| formula | space group | functional | remark | excess enthalpy over a mechanical mixture of R-3 CaB2SnO6 and R-3 CaAl2SnO6 [meV per atom] |
|---|---|---|---|---|
| rhombohedral CaAlBSnO6 | No. 146 | SevenNet-0 (machine-learned potential) | doubtful: the cell and its end members may not have kept one structure | 126.7 |